According to r²SCAN, a Sc dopant on a Zr site in C15 ZrW₂ (with 25% scandium) has a DOS near EF (about ±0.4 eV) of 0.551 states/eV per atom.